Crystal, Symmetry, System, Method, Lowest Γ-point phonon frequency excluding acoustic modes (imaginary reported as negative) [cm-1]
MoPt2-type Pt2V, #71, "+2% biaxial strain in the (001) plane, other dimensions held", MEAM (force field), 110.9
trigonal Ba-Al-Au compound Ba2AlAu, #156, -, MACE-MPA-0 (machine-learned potential), 25.13